Simulation summary

Compound & Symmetry & Functional & Result \\
\hline
Ca2IrPt3Ga4 & P-4m2 & r²SCAN & partial DOS of Ca 3d states at EF per eV and Ca atom 0.28; partial DOS of Ir 5d states at EF per eV and Ir atom 0.28; partial DOS of Pt 5d states at EF per eV and Pt atom 0.19; partial DOS of Ga 4s states at EF per eV and Ga atom 0.067; partial DOS of Ga 4p states at EF per eV and Ga atom 0.36 \\
Rb2SeBr4 & I4/mmm & r2SCAN+rVV10 & minimum Se–Br interatomic distance 2.62 angstrom; minimum Rb–Br interatomic distance 3.49 angstrom \\
SmBr2F & R3m & r2SCAN+rVV10 & mn* parallel to the (001) plane 0.67 m₀; c-axis electron effective mass 3.5 m₀ \\
AgHg2PaBr6 & P-3m1 & r²SCAN & r2SCAN band gap without spin-orbit coupling 1.03 eV \\
C7H6ClN5 & P21/c & r2SCAN+rVV10 & average electron effective mass 4.30 m₀ \\
CdNpF6 & Fm-3m & r2SCAN+U & ΔEf -3.35 eV per atom \\
La4In3Sn & Pmm2 & r²SCAN & plasma energy ħω_p 2.25 eV; √⟨v_F²⟩ 3.29 ×10⁵ m/s; bulk resistivity × electron mean free path 33.9 ×10⁻¹⁶ Ω m²; minimum plasma energy ħω_p 1.53 eV; highest plasma frequency ωp in any direction 3.08 eV; ρ × λ (best axis) 18.4 ×10⁻¹⁶ Ω m² \\
Ti5Sn3 & P63/mcm & r²SCAN & width of the hyperbolic frequency range 0.00 eV; average imaginary part of the interband relative permittivity (800–2500 nm) 34 \\